DFT results

Q: What does r2SCAN give for neutral v(Nb) in Nb₂Cr in I4/mmm (in the niobium-rich limit, using a cell of 27 atoms)?
A: The defect formation enthalpy ΔHf is 3.68 eV.

Q: What does mBEEF give for neutral v(Pt) in NbRh₂Pt in P4/mmm (relative to the pure elements, supercell of 32 atoms) (remark: doubtful: it includes the strain energy of another functional's geometry)?
A: The defect formation enthalpy ΔHf is 3.24 eV.

Task: estimate the r2SCAN result for a neutral Pd vacancy in Sc3PdAg2 in P4/mmm (24-atom cell, from the pure elements).
Answer: defect formation enthalpy ΔHf 2.51 eV

Q: What does r²SCAN+rVV10 give for a neutral Au-on-As antisite in AuAsTe in Pca21 (24-atom cell, from the pure elements) (remark: doubtful: it includes the strain energy of another functional's geometry)?
A: The defect formation enthalpy ΔHf is 1.26 eV.

Task: estimate the MACE-MPA-0 (machine-learned potential) result for a neutral Co vacancy (next to 6 Co, 1 Ni and 5 Pd) in Co5Pd4Ni3 in Cm (36-atom cell, from the pure elements).
Answer: defect formation enthalpy ΔHf 1.15 eV

Q: What does PBEsol give for a neutral Pt-on-Pd antisite in FePtPd2Ni4 in Pmmm (32-atom cell, from the pure elements)?
A: The defect formation enthalpy ΔHf is -0.36 eV.

Task: estimate the PBEsol result for a neutral Pt-on-Ga antisite (8-fold site) in La2ScPt4Ga3 in P-4m2 (30-atom cell, from the pure elements).
Answer: defect formation enthalpy ΔHf 0.04 eV

Q: What does LDA give for a neutral Tl-on-Te antisite (8-fold site) in Tl5Te3 in I4/mcm (32-atom cell, Tl-rich) (remark: doubtful: it includes the strain energy of another functional's geometry)?
A: The defect formation enthalpy ΔHf is -0.05 eV.

Task: estimate the r²SCAN+D3(BJ) result for neutral Moᵢ in NbMo₂ReS₈ in Pmm2 (relative to the pure elements, supercell of 24 atoms) (remark: doubtful: the cells may differ in a second way, such as a distortion that only some of them made, so their differences needn't come from the stated change).
Answer: defect formation enthalpy ΔHf 0.28 eV

Q: What does optB88-vdW give for neutral v(Rh) in Ir₃Rh₂ in I4/mmm (in the rhodium-rich limit, using a cell of 25 atoms) (remark: doubtful: it includes the strain energy of another functional's geometry)?
A: The defect formation enthalpy ΔHf is 1.76 eV.

Q: What does LDA give for a neutral S vacancy in MoSTe in P-6m2 (54-atom cell, from the pure elements) (remark: doubtful: it includes the strain energy of another functional's geometry)?
A: The defect formation enthalpy ΔHf is 3.88 eV.

Q: What does SevenNet-0 (machine-learned potential) give for a neutral C interstitial in Ti4GeC2P in P-6m2 (32-atom cell, from the pure elements)?
A: The defect formation enthalpy ΔHf is 2.10 eV.